* clean RuAl(110) slab, surface Ru atom (bonded to 6 Al and 4 Ru, and to N of the adsorbate; 0.1 Å above the adsorbate-free surface's top heavy atom) beside intact adsorbed EtNH2, adsorbed at a surface density of 1.00 × 10¹⁴ per cm²: r2SCAN ΔSCF on r2SCAN+rVV10 geometries (remark: its lab check passed, but had no case like this) Ru 3d5/2 chemical shift referenced to the substrate's own Ru 3d5/2 line 0.21 eV, initial-state Ru 3d5/2 chemical shift referenced to the substrate signal 0.33 eV, Ru 3d5/2 final-state shift vs. the substrate line -0.12 eV